Task: estimate the r2SCAN result for an O atom (bonded to 2 In, 1 Ga and 1 Zn; 3.42 Å from the defect) at an O vacancy (charge +2; the missing O was bonded to 1 In, 1 Ga and 1 Zn; nearest metals Zn at 1.7 Å, In at 2.3 Å, Ga at 2.3 Å, Ga at 3.3 Å and Zn at 3.5 Å) in a-InGaZnO₄ at a low density of 4.75 g/cm³ (remark: not checked against measurements; a learned potential made the glass; without the cell's charged background, about 0.2 eV higher per unit of positive charge; with the core hole its sign may differ).
Answer: O 1s binding energy shift without final-state effects, relative to the O average in the defect-free film 1.01 eV and initial-state O 1s core-level shift (CLS) from the same atom's binding energy in the pristine structure 0.16 eV